Simulation summary

Calculations on the initial uptake of MoO2Cl2 after the inhibitor (dimethylamino)trimethylsilane (100 Pa; a full layer wherever it stays) on bare Mo(110) versus bare amorphous HfO2 (precursor supplied at 10 Pa) with transition-state theory on r2SCAN+rVV10 (no better than guessing on published processes) (remark: this method missed its lab check on sticking probabilities; first steps on ideal surfaces, not a film's selectivity; one patch of a glass that a learned potential made; the limits are for a further step that takes 1 s or no time; this approach missed its lab check on selectivity; uptake on Mo(110) may be too high; uptake on bare HfO2 is rough) yield a lower limit of log10 of the uptake rate on Mo(110) over that on bare HfO2 (250 °C) of 0.0, a lower limit of log10 of the uptake rate on Mo(110) over that on bare HfO2 (400 °C) of 0.0, a upper limit of log10 of the uptake rate on Mo(110) over that on bare HfO2 (250 °C) of 3.2 and a upper limit of log10 of the uptake rate on Mo(110) over that on bare HfO2 (400 °C) of 6.3.